According to ωB97M-V//r²SCAN+rVV10, the etch step (*NH)(*O)2SiF + HF(g) + NH3(g) → (*O)2SiF2···*NH2 + NH3(g) (HF adding across the Si-N back bond, with NH3 as the proton's relay; NH in place of one of the site's O neighbours) on silanol-terminated alpha-cristobalite SiO2 (101) surface, 4.9 OH nm⁻², all single silanols (1.63 nm² cell) (remark: r2SCAN+rVV10 missed its lab check on barriers; a higher saddle may lie on the way; the saddle covers only a later part of the step) has an E(TS) − E(adsorbed state) of 0.55 eV, an energy of the transition state relative to the isolated reactants of -0.82 eV and an overall barrier including desorption (largest rise from any state to a later one) of 0.87 eV.